| Formula | Symmetry | System | Method | Remark | Result |
|---|---|---|---|---|---|
| PdHfO3(11-20) | #148 | 5.5 Å thick | r2SCAN meta-GGA | doubtful: the cells may differ in a second way, such as a distortion that only some of them made, so their differences needn't come from the stated change | ionisation energy 6.12 eV |
| SnGeS2 | #26 | - | rev-vdW-DF2 | doubtful: it includes the strain energy of another functional's geometry | enthalpy of formation -0.48 eV atom⁻¹ |
| TlAlPAs | P3m1 | - | r2SCAN meta-GGA | - | cell volume per atom 25.0 Å³ per atom |
| ZrSnSe4 | #10 | - | PBE+D3(BJ) | - | a-axis length 5.973 angstrom; lattice constant b 3.772 angstrom; c-axis lattice parameter 6.705 angstrom; theoretical density 5.784 g/cm³; mean nearest-neighbor separation 2.697 angstrom; conventional unit cell angle β 92.20 degrees |